DFT results

PBEsol on HSE06 geometries predicts that the model's 4 O atoms bonded to three Al and one Ga in the amorphous Al2O3 in a stack of β-Ga₂O₃(2̄01) capped with amorphous Al₂O₃ (remark: atoms' shifts narrowly missed their lab check; one small model of the interface; the glass has partly ordered; includes this model's interface dipole) has a mean initial-state O 1s binding-energy shift (relative to the mean line inside the β-Ga2O3) of -0.22 eV, a lowest initial-state O 1s binding-energy shift (relative to the mean line inside the β-Ga2O3) of -0.48 eV and a highest initial-state O 1s binding-energy shift (relative to the mean line inside the β-Ga2O3) of -0.05 eV.
PBEsol on r2SCAN geometries predicts that the model's 3 O atoms bonded to two Al in the amorphous Al2O3 in a stack of metal-insulator-metal structure with Ru(0001) electrodes and an amorphous Al₂O₃ dielectric (remark: atoms' shifts narrowly missed their lab check; one small model of the interface; the stack has a lower, rebuilt form; the shift's zero is unsure by a few tenths of an eV) has a mean O 1s binding energy shift in the initial-state approximation, relative to the average binding energy in amorphous Al₂O₃ at 3–5.5 Å from the metal of -1.26 eV, a minimum initial-state O 1s core-level shift relative to the mean line in amorphous Al₂O₃ 3 to 5.5 Å from the metal of -1.65 eV and an O 1s ΔBE (initial state, max) vs. the a-Al₂O₃ average at 3–5.5 Å from the metal of -0.79 eV.
r²SCAN gives the 12 O atoms (those within 4 Å of the defect) at an O vacancy (charge 0; the missing O was bonded to 2 In, 1 Ga and 1 Zn; nearest metals In at 1.7 Å, Zn at 1.9 Å, In at 2.5 Å, Ga at 2.6 Å and Zn at 3.5 Å) in amorphous In-Ga-Zn-O (In:Ga:Zn = 4:2:3) (remark: not checked against measurements; a learned potential made the glass; it may ionize in a larger cell) an average defect-induced change in the initial-state O 1s binding energy of the same atoms of 0.04 eV.
r²SCAN gives the 17 O atoms (those within 4 Å of the defect) at an O vacancy holding one H (charge -1; as H on metal; the missing O was bonded to 2 Ga and 1 Zn; nearest metals Ga at 1.4 Å, Zn at 1.5 Å, Ga at 2.1 Å, Zn at 3.1 Å and Ga at 3.3 Å) in gallium zinc oxide (amorphous, 2 Ga per 1 Zn) (remark: not checked against measurements; a learned potential made the glass; metals trap two of the electrons, and in HSE06 such forms are almost never as stable as charge +1; without the cell's charged background, about 0.2 eV higher per unit of positive charge) an average defect-induced change in the initial-state O 1s binding energy of the same atoms of -0.19 eV.
PBEsol on HSE06 geometries predicts that the model's 4 O atoms bonded to three Hf and one Zn in the amorphous HfO2 in a stack of bilayer of a-HfO₂ on top of a-In₃GaZn₂O₈ (remark: atoms' shifts narrowly missed their lab check; one small model of the interface; includes this model's interface dipole) has an average initial-state oxygen 1s core-level binding energy shift with respect to the mean line position within the amorphous In₃GaZn₂O₈ of -0.16 eV, a lowest initial-state O 1s BE shift with respect to the average line position inside the a-In₃GaZn₂O₈ of -0.28 eV and a highest initial-state O 1s binding energy shift with respect to the average inside the a-In₃GaZn₂O₈ of -0.01 eV.
r²SCAN gives the 10 non-hydroxyl O atoms (those within 4 Å of the defect) at interstitial H (charge -1; as a hydroxyl; nearest metals Zn at 2.3 Å, In at 2.5 Å, In at 2.6 Å, In at 3.0 Å and Ga at 3.5 Å) in amorphous InGaZnO4 of low density (5.53 g/cm³) (remark: not checked against measurements; a learned potential made the glass; metals trap two of the electrons, and in HSE06 such forms are almost never as stable as charge +1; includes a lasting rearrangement of the glass; without the cell's charged background, about 0.2 eV higher per unit of positive charge) an average defect-induced change in the initial-state O 1s binding energy of the same atoms of -0.26 eV.
r²SCAN gives the 11 O atoms (those within 4 Å of the defect) at interstitial H (charge -1; as H on metal; nearest metals Ga at 1.5 Å, Ga at 2.6 Å, Ga at 2.9 Å, In at 2.9 Å and In at 3.3 Å) in indium gallium oxide (amorphous, 2 In per 1 Ga) (remark: not checked against measurements; a learned potential made the glass; usually not the lowest form at this charge; includes a lasting rearrangement of the glass; without the cell's charged background, about 0.2 eV higher per unit of positive charge) an average defect-induced change in the initial-state O 1s binding energy of the same atoms of -0.25 eV.
r²SCAN predicts that the 12 O atoms (those within 4 Å of the defect) at an O vacancy (charge +2; the missing O was bonded to 3 In and 2 Zn; nearest metals In at 2.0 Å, In at 2.4 Å, Zn at 2.5 Å, Zn at 2.7 Å and In at 2.7 Å) in indium zinc oxide (amorphous, 1 In per 1 Zn) (remark: not checked against measurements; a learned potential made the glass; without the cell's charged background, about 0.2 eV higher per unit of positive charge) has an average defect-induced change in the initial-state O 1s binding energy of the same atoms of 0.03 eV.
PBEsol on r2SCAN geometries gives the model's 46 O atoms bonded to three Hf in the monoclinic HfO2(010) in a stack of monoclinic HfO2(010) between TiN(001) electrodes (remark: atoms' shifts narrowly missed their lab check; one small model of the interface; the stack has a lower, rebuilt form; the shift's zero is unsure by a few tenths of an eV) a mean initial-state O 1s chemical shift referenced to the average binding energy in monoclinic HfO₂(010) between 3 and 5.5 Å from the metal of 0.04 eV, a lowest O 1s binding-energy shift in the initial-state approximation, with respect to the average for atoms 3–5.5 Å from the metal in monoclinic HfO₂(010) of -0.24 eV and a highest initial-state ΔEB(O 1s) relative to the mean EB between 3 and 5.5 Å from the metal in monoclinic HfO₂(010) of 0.32 eV.
r²SCAN gives the 11 non-hydroxyl O atoms (those within 4 Å of the defect) at interstitial H (charge -1; as a hydroxyl; nearest metals Zn at 2.4 Å, Zn at 2.5 Å, In at 2.5 Å, Zn at 2.5 Å and In at 2.9 Å) in amorphous In-Ga-Zn oxide (In:Ga:Zn = 5:1:6) (remark: not checked against measurements; a learned potential made the glass; metals trap two of the electrons, and in HSE06 such forms are almost never as stable as charge +1; includes a lasting rearrangement of the glass; without the cell's charged background, about 0.2 eV higher per unit of positive charge) an average defect-induced change in the initial-state O 1s binding energy of the same atoms of -0.15 eV.
r²SCAN gives the 10 O atoms (those within 4 Å of the defect) at interstitial H (charge -1; as H on metal; nearest metals In at 2.0 Å, In at 2.1 Å, Zn at 2.4 Å, Zn at 2.6 Å and Zn at 2.7 Å) in amorphous In-Zn oxide (In:Zn = 1:3) (remark: not checked against measurements; a learned potential made the glass; usually not the lowest form at this charge; without the cell's charged background, about 0.2 eV higher per unit of positive charge) an average defect-induced change in the initial-state O 1s binding energy of the same atoms of -0.17 eV.
r²SCAN predicts that the 11 O atoms (those within 4 Å of the defect) at an O vacancy holding one H (charge +1; as H on metal; the missing O was bonded to 3 In; nearest metals In at 2.1 Å, In at 2.1 Å, In at 2.6 Å, In at 3.3 Å and Zn at 3.5 Å) in amorphous In-Ga-Zn-O (In:Ga:Zn = 2:1:2) (remark: not checked against measurements; a learned potential made the glass; without the cell's charged background, about 0.2 eV higher per unit of positive charge) has an average defect-induced change in the initial-state O 1s binding energy of the same atoms of 0.15 eV.
PBEsol on r2SCAN geometries gives the model's 5 O atoms bonded to two Hf and two W in the monoclinic HfO2(010) in a stack of monoclinic HfO2(010) between W(110) electrodes (remark: atoms' shifts narrowly missed their lab check; one small model of the interface; the shift's zero is unsure by a few tenths of an eV) a mean initial-state O 1s chemical shift referenced to the average binding energy in monoclinic HfO₂(010) between 3 and 5.5 Å from the metal of 0.59 eV, a lowest O 1s binding-energy shift in the initial-state approximation, with respect to the average for atoms 3–5.5 Å from the metal in monoclinic HfO₂(010) of 0.40 eV and a highest initial-state ΔEB(O 1s) relative to the mean EB between 3 and 5.5 Å from the metal in monoclinic HfO₂(010) of 0.91 eV.
r²SCAN gives the 14 O atoms (those within 4 Å of the defect) at an O vacancy (charge +2; the missing O was bonded to 1 In, 2 Ga and 1 Zn; nearest metals Zn at 2.0 Å, In at 2.1 Å, Ga at 2.2 Å, Ga at 2.3 Å and In at 3.7 Å) in amorphous In-Ga-Zn-O (In:Ga:Zn = 3:1:2) (remark: not checked against measurements; a learned potential made the glass; includes a lasting rearrangement of the glass; without the cell's charged background, about 0.2 eV higher per unit of positive charge) an average defect-induced change in the initial-state O 1s binding energy of the same atoms of 0.24 eV.
r²SCAN gives the 98 O atoms in amorphous In-Ga-Zn oxide (In:Ga:Zn = 2:2:1) (defect-free, quenched sample 7) (remark: not checked against measurements; a learned potential made the glass) an initial-state ⟨ΔEB⟩ for O 1s (6 sites coordinated by 1 In, 1 Ga and 1 Zn, relative to ⟨EB⟩ of all O sites) of -0.38 eV and an initial-state ⟨ΔEB⟩ for O 1s (4 sites coordinated by 1 In, 1 Ga and 2 Zn, relative to ⟨EB⟩ of all O sites) of 0.22 eV.
r²SCAN predicts that the 16 O atoms (those within 4 Å of the defect) at an O vacancy holding two H (charge 0; as two H on metals; the missing O was bonded to 3 In and 1 Ga; nearest metals Ga at 1.9 Å, In at 2.3 Å, In at 2.3 Å, In at 2.4 Å and In at 3.5 Å) in amorphous In-Ga-Zn-O (In:Ga:Zn = 5:1:3) (remark: not checked against measurements; a learned potential made the glass) has an average defect-induced change in the initial-state O 1s binding energy of the same atoms of 0.11 eV.
r²SCAN gives the 84 O atoms in amorphous In-Ga-Zn-O (In:Ga:Zn = 1:3:6) (quenched structure 2, no defects) (remark: not checked against measurements; a learned potential made the glass) an initial-state ⟨ΔEB⟩ for O 1s (9 sites coordinated by 1 In, 1 Ga and 2 Zn, relative to ⟨EB⟩ of all O sites) of 0.19 eV, an initial-state contribution to the oxygen 1s binding-energy shift, averaged over the 3 sites bonded to 1 indium and 2 zinc atoms and referenced to the average of all oxygen sites of -0.25 eV, an initial-state contribution to the oxygen 1s binding-energy shift, averaged over the 5 sites bonded to 1 indium and 3 zinc atoms and referenced to the average of all oxygen sites of -0.03 eV and an average initial-state chemical shift in O 1s binding energy for the 5 sites that are 4-fold coordinated by zinc, referenced to the mean over all oxygen sites of -0.16 eV.
r²SCAN gives the 12 non-hydroxyl O atoms (those within 4 Å of the defect) at interstitial H (charge -1; as a hydroxyl; nearest metals Zn at 2.6 Å, In at 2.6 Å, In at 2.7 Å, Ga at 3.0 Å and Ga at 3.1 Å) in amorphous In-Ga-Zn-O (In:Ga:Zn = 1:3:2) (remark: not checked against measurements; a learned potential made the glass; metals trap two of the electrons, and in HSE06 such forms are almost never as stable as charge +1; without the cell's charged background, about 0.2 eV higher per unit of positive charge) an average defect-induced change in the initial-state O 1s binding energy of the same atoms of -0.10 eV.
r²SCAN gives the 12 non-hydroxyl O atoms (those within 4 Å of the defect) at interstitial H (charge -1; as a hydroxyl; nearest metals In at 2.5 Å, In at 2.6 Å, Zn at 2.6 Å, Zn at 2.8 Å and In at 2.9 Å) in amorphous In-Ga-Zn-O (In:Ga:Zn = 1:1:2) (remark: not checked against measurements; a learned potential made the glass; metals trap two of the electrons, and in HSE06 such forms are almost never as stable as charge +1; without the cell's charged background, about 0.2 eV higher per unit of positive charge) an average defect-induced change in the initial-state O 1s binding energy of the same atoms of -0.14 eV.
PBEsol on HSE06+D3(BJ) geometries gives the model's 10 O atoms bonded to two Hf in the amorphous HfO2 in a stack of amorphous HfO₂/monolayer WSe₂ stack (remark: atoms' shifts narrowly missed their lab check; one small model of the interface) an average initial-state oxygen 1s core-level binding energy shift with respect to the mean line position within the amorphous HfO₂ of -0.65 eV, a lowest initial-state O 1s BE shift with respect to the average line position inside the a-HfO₂ of -1.04 eV and a highest initial-state O 1s binding energy shift with respect to the average inside the a-HfO₂ of -0.42 eV.
PBEsol on HSE06 geometries gives the model's 24 O atoms bonded to two Al and one Si in the amorphous Al2SiO5 in a stack of Al₂SiO₅ on (0001) GaN (remark: atoms' shifts narrowly missed their lab check; one small model of the interface) an average initial-state oxygen 1s core-level binding energy shift with respect to the mean line position within the amorphous Al₂SiO₅ of 0.42 eV, a lowest initial-state O 1s BE shift with respect to the average line position inside the a-Al₂SiO₅ of -0.31 eV and a highest initial-state O 1s binding energy shift with respect to the average inside the a-Al₂SiO₅ of 0.97 eV.
PBEsol on r2SCAN geometries predicts that the model's 51 O atoms bonded to three Hf in the monoclinic HfO2(001) in a stack of monoclinic HfO2(001) between TaC(001) electrodes (remark: atoms' shifts narrowly missed their lab check; one small model of the interface; the shift's zero is unsure by a few tenths of an eV) has a mean initial-state O 1s chemical shift referenced to the average binding energy in monoclinic HfO₂(001) between 3 and 5.5 Å from the metal of -0.06 eV, a lowest O 1s binding-energy shift in the initial-state approximation, with respect to the average for atoms 3–5.5 Å from the metal in monoclinic HfO₂(001) of -0.65 eV and a highest initial-state ΔEB(O 1s) relative to the mean EB between 3 and 5.5 Å from the metal in monoclinic HfO₂(001) of 0.28 eV.
r²SCAN predicts that the 11 O atoms (those within 4 Å of the defect) at an O vacancy (charge 0; the missing O was bonded to 2 In and 1 Zn; nearest metals In at 2.0 Å, Zn at 2.1 Å, In at 2.6 Å, In at 2.7 Å and Ga at 3.4 Å) in amorphous In-Ga-Zn-O (In:Ga:Zn = 3:1:1) (remark: not checked against measurements; a learned potential made the glass; it may ionize in a larger cell) has an average defect-induced change in the initial-state O 1s binding energy of the same atoms of 0.09 eV.
PBEsol on HSE06+D3(BJ) geometries predicts that the model's 5 O atoms bonded to two Hf and one H in the amorphous HfO2 in a stack of amorphous HfO2 on monolayer MoS2 (remark: atoms' shifts narrowly missed their lab check; one small model of the interface) has an average initial-state oxygen 1s core-level binding energy shift with respect to the mean line position within the amorphous HfO₂ of 0.61 eV, a lowest initial-state O 1s BE shift with respect to the average line position inside the a-HfO₂ of 0.39 eV and a highest initial-state O 1s binding energy shift with respect to the average inside the a-HfO₂ of 0.79 eV.
PBEsol on HSE06 geometries gives the model's 2 O atoms bonded to three In and one Zn in the amorphous InGaZn4O7 in a stack of bilayer of a-Al₂O₃ on top of a-InGaZn₄O₇ (remark: atoms' shifts narrowly missed their lab check; one small model of the interface) an average initial-state oxygen 1s core-level binding energy shift with respect to the mean line position within the amorphous InGaZn₄O₇ of 0.00 eV, a lowest initial-state O 1s BE shift with respect to the average line position inside the a-InGaZn₄O₇ of -0.34 eV and a highest initial-state O 1s binding energy shift with respect to the average inside the a-InGaZn₄O₇ of 0.34 eV.
r²SCAN predicts that the 11 non-hydroxyl O atoms (those within 4 Å of the defect) at interstitial H (charge -1; as a hydroxyl; nearest metals Ga at 2.5 Å, Zn at 2.7 Å, In at 2.8 Å, Ga at 3.4 Å and Zn at 3.6 Å) in amorphous In-Ga-Zn oxide (In:Ga:Zn = 1:1:4) (remark: not checked against measurements; a learned potential made the glass; metals trap two of the electrons, and in HSE06 such forms are almost never as stable as charge +1; includes a lasting rearrangement of the glass; without the cell's charged background, about 0.2 eV higher per unit of positive charge) has an average defect-induced change in the initial-state O 1s binding energy of the same atoms of 0.09 eV.
r²SCAN gives the 12 non-hydroxyl O atoms (those within 4 Å of the defect) at interstitial H (charge +1; as a hydroxyl; nearest metals Ga at 2.4 Å, Ga at 2.5 Å, Ga at 3.0 Å, Ga at 3.3 Å and Ga at 3.4 Å) in Ga₂O₃ (amorphous) (remark: not checked against measurements; a learned potential made the glass; without the cell's charged background, about 0.2 eV higher per unit of positive charge) an average defect-induced change in the initial-state O 1s binding energy of the same atoms of 0.15 eV.
PBEsol on HSE06+D3(BJ) geometries gives the model's 5 O atoms bonded to two Hf and one H in the amorphous HfO2 in a stack of amorphous HfO₂/monolayer WS₂ stack (remark: atoms' shifts narrowly missed their lab check; one small model of the interface) an average initial-state oxygen 1s core-level binding energy shift with respect to the mean line position within the amorphous HfO₂ of 0.61 eV, a lowest initial-state O 1s BE shift with respect to the average line position inside the a-HfO₂ of 0.40 eV and a highest initial-state O 1s binding energy shift with respect to the average inside the a-HfO₂ of 0.79 eV.
r²SCAN predicts that the 19 non-hydroxyl O atoms (those within 4 Å of the defect) at an O vacancy holding two H (charge +2; as one H on metal and a hydroxyl; the missing O was bonded to 2 In and 2 Zn; nearest metals Zn at 2.0 Å, In at 2.1 Å, In at 2.6 Å, Zn at 3.0 Å and Zn at 3.0 Å) in indium zinc oxide (amorphous, 1 In per 2 Zn) (remark: not checked against measurements; a learned potential made the glass; without the cell's charged background, about 0.2 eV higher per unit of positive charge) has an average defect-induced change in the initial-state O 1s binding energy of the same atoms of 0.16 eV.
r²SCAN predicts that the 12 non-hydroxyl O atoms (those within 4 Å of the defect) at interstitial H (charge -1; as a hydroxyl; nearest metals Zn at 2.5 Å, Ga at 2.5 Å, Ga at 2.6 Å, Ga at 2.8 Å and Ga at 3.2 Å) in amorphous In-Ga-Zn-O (In:Ga:Zn = 2:3:1) (remark: not checked against measurements; a learned potential made the glass; metals trap two of the electrons, and in HSE06 such forms are almost never as stable as charge +1; without the cell's charged background, about 0.2 eV higher per unit of positive charge) has an average defect-induced change in the initial-state O 1s binding energy of the same atoms of -0.01 eV.
r²SCAN gives the 12 O atoms (those within 4 Å of the defect) at an O vacancy holding one H (charge +1; as H on metal; the missing O was bonded to 4 Zn; nearest metals Zn at 1.9 Å, Zn at 2.0 Å, Zn at 2.0 Å, Zn at 2.8 Å and Zn at 3.1 Å) in indium zinc oxide (amorphous, 1 In per 5 Zn) (remark: not checked against measurements; a learned potential made the glass; without the cell's charged background, about 0.2 eV higher per unit of positive charge) an average defect-induced change in the initial-state O 1s binding energy of the same atoms of -0.03 eV.
r²SCAN gives the 13 non-hydroxyl O atoms (those within 4 Å of the defect) at interstitial H (charge -1; as a hydroxyl; nearest metals In at 2.5 Å, Zn at 2.6 Å, In at 2.7 Å, In at 2.7 Å and In at 3.0 Å) in amorphous In-Ga-Zn-O (In:Ga:Zn = 4:1:1) (remark: not checked against measurements; a learned potential made the glass; it may ionize in a larger cell; metals trap two of the electrons, and in HSE06 such forms are almost never as stable as charge +1; without the cell's charged background, about 0.2 eV higher per unit of positive charge) an average defect-induced change in the initial-state O 1s binding energy of the same atoms of -0.19 eV.